Calculated properties

- Pt on Si's site near the interface of pseudomorphic Si0.75Ge0.25 on Si(001), depth 2.1 Å in Si0.75Ge0.25 from interface 1, 4 Si nearest neighbours: r²SCAN (remark: one site in one model) Hubbard U of the defect level, U_eff, with q = 0 as the middle charge state 0.52 eV, Hubbard U of the defect level, U_eff, with q = -1 as the middle charge state 0.24 eV
- monoclinic ZrO2 in P21/c, Se on O's site, on the O site with 3 Zr neighbours at a mean 2.09 Å, net spin 0 μB at charge +2 and 1 μB at charge +1, in a metastable form at charge +2: HISS (remark: it has rearranged away from the named sites; one charge is never the lowest (negative U)) total mass-weighted distortion ΔQ (+2/+1) 4.52 amu^½ Å, largest single-atom relaxation between charge states +2 and +1 0.38 Å